Calculated properties

Task: estimate the GGA-PBEsol result for Ge substituting for In in Sc2InSe [R-3m] (1 in 7).
Answer: substitution energy -0.5 eV

Q: What does r2SCAN+rVV10 give for Pb on the Sb site (3-fold site) in Sb4 Te7 Y1 [P$\bar{3}$m1] (1 in 12) (remark: doubtful: it includes the strain energy of another functional's geometry)?
A: The substitution energy is -1.6 eV.

Task: estimate the r²SCAN result for Sc on the Nb site in Ca1 Ir2 Nb2 [I4/mmm] (1 in 10).
Answer: substitution energy -1.0 eV

Q: What does HSE give for O on the N site in Ga1 N1 Zr3 [Cmcm] (1 in 6)?
A: The substitution energy is -1.5 eV.

Q: What does HSE give for Au on the Co site in A15 V$_{3}$Co (1 in 8)?
A: The substitution energy is 0.5 eV.

Q: What does PET-OMat-S (machine-learned potential) give for Sn substituting for Ti in Ti2InN [P63/mmc] (1 in 16)?
A: The substitution energy is 4.0 eV.

Task: estimate the GGA-PBEsol result for Pt on the Pd site (12-fold site) in La3 Pd5 Si1 [C2/m] (1 in 20).
Answer: substitution energy -0.4 eV

Task: estimate the DFT-LDA result for Sn on the Al site (next to 4 N) in Al5 As1 N4 [Cm] (1 in 15) (remark: doubtful: it includes the strain energy of another functional's geometry).
Answer: substitution energy 4.3 eV

Task: estimate the r2SCAN+rVV10 result for As substituting for Sn in BaGaSnH [P3m1] (1 in 9) (remark: doubtful).
Answer: substitution energy -0.2 eV

Task: estimate the DFT-LDA result for Ca on the Mg site (11-fold site) in Ag2 Cu1 Mg4 [R$\bar{3}$m] (1 in 16) (remark: doubtful: it includes the strain energy of another functional's geometry).
Answer: substitution energy 0.0 eV

Q: What does GGA-PBEsol give for La on the W site in WC-type WN (1 in 18)?
A: The substitution energy is 0.0 eV.

Task: estimate the BLYP result for Ru substituting for Si in Mg2SiO4 [Cmc21] (1 in 6) (remark: doubtful: it includes the strain energy of another functional's geometry).
Answer: substitution energy 4.7 eV

Q: What does HSE give for Ga on the Zn site in Ba1 La2 O5 Zn1 [I4/mcm] (1 in 4) (remark: doubtful: it includes the strain energy of another functional's geometry)?
A: The substitution energy is 1.4 eV.

Task: estimate the DFT-LDA result for Cl on the O site in Mg1 O6 Rh1 Sr2 [R$\bar{3}$] (1 in 18) (remark: not the ground state; doubtful: it includes the strain energy of another functional's geometry).
Answer: substitution energy 1.2 eV

Q: What does MACE-MPA-0 (machine-learned potential) give for Ag on the Si site (site 2 of 3) in O2 Si1 [C2/m] (1 in 12)?
A: The substitution energy is 10.9 eV.

Task: estimate the DFT-LDA result for Pb on the Bi site in Bi1 I1 O3 Te1 [P2$_{1}$/c] (1 in 4) (remark: doubtful: it includes the strain energy of another functional's geometry).
Answer: substitution energy 1.2 eV